Ni3 Si2 Zr1 in C2/m; hybrid DFT (HSE06); ΔHf: -0.79 eV atom⁻¹
Mn4ZnGaC2 in P-6m2; MACE-MPA-0 (machine-learned potential); ΔHf: -0.16 eV atom⁻¹